r2SCAN meta-GGA gives Ba2AuScO4 (barium gold scandium oxide) in P4/mmm a rigidity modulus of 36 GPa and a tensile modulus of 97 GPa.